First-principles data

formula  space group  case  theory  remark  result
Si2(CN2)N2  Aea2  Mo interstitial (Mo_i)  r2SCAN with HSE06 band edges  -  emission FWHM at room temperature for electron capture in charge state +1 0.72 eV
geikielite (MgTiO3)  R-3  interstitial O  r2SCAN with HSE06 band edges  further charges may be stable  full width at half maximum of the emission band at room temperature for hole capture at charge -2 0.71 eV
monoclinic RbTaO3  -  F atom occupying an O lattice site (FO), 4i Wyckoff site with reduced coordinates (0.33, 0, 0.91)  r2SCAN with HSE06 band edges  further charges may be stable  full width at half maximum of the emission band at room temperature for hole capture at charge 0 0.71 eV
SrSiO3  Pm-3m  C atom occupying an O lattice site (CO)  r2SCAN with HSE06 band edges  further charges may be stable  full width at half maximum of the emission band at room temperature for hole capture at charge -1 0.72 eV
HfO2  Pca21  Nb atom occupying a Hf lattice site (NbHf)  HSE  -  full width at half maximum of the emission band at room temperature for hole capture at charge 0 0.66 eV
CaSc2O4  Cmcm  Sc-site vacancy (VSc)  r2SCAN with HSE06 band edges  further charges may be stable  emission FWHM at room temperature for electron capture in charge state -2 0.66 eV
R-Nb2O5  -  Cr atom occupying a Nb lattice site (CrNb)  r2SCAN with HSE06 band edges  -  full width at half maximum of the emission band at room temperature for hole capture at charge -1 0.63 eV
Cd7ZnTe8  F-43m  native Te interstitial (Te_i)  r2SCAN+rVV10 with HSE06 band edges  -  emission FWHM at room temperature for electron capture in charge state +1 0.21 eV
In2Si2O7  C2/m  Al atom occupying a Si lattice site (AlSi)  r2SCAN with HSE06 band edges  further charges may be stable  emission FWHM at room temperature for electron capture in charge state 0 0.69 eV
chalcopyrite Ga2AsP  -  Cr atom occupying a Ga lattice site (CrGa)  r2SCAN with HSE06 band edges  -  emission FWHM at room temperature for electron capture in charge state 0 0.24 eV
hexagonal La2O3  P-3m1  Co on La's site  HSE  -  emission FWHM at room temperature for electron capture in charge state 0 0.74 eV
MgHgO2  C2/c  Hg-site vacancy (VHg)  r2SCAN with HSE06 band edges  The perfect crystal gains by a distortion that a defect or a carrier set off in another calculation, so it is probably unstable at 0 K, and these numbers are for the undistorted form  emission FWHM at room temperature for electron capture in charge state -1 0.57 eV
CuPt-ordered InGaP2  R3m  Cr atom occupying a Ga lattice site (CrGa)  r2SCAN with HSE06 band edges  -  full width at half maximum of the emission band at room temperature for hole capture at charge -1 0.19 eV
Li7TaO6  R3  Ti atom occupying a Ta lattice site (TiTa)  r2SCAN with HSE06 band edges  -  emission FWHM at room temperature for electron capture in charge state 0 0.78 eV
CuInSiS4  I-4  Cu-site vacancy (VCu)  r2SCAN with HSE06 band edges  further charges may be stable  emission FWHM at room temperature for electron capture in charge state 0 0.26 eV
Pb(OH)Cl  C2/m  S on O's site  r2SCAN+rVV10 with HSE06 band edges  -  emission FWHM at room temperature for electron capture in charge state +1 0.65 eV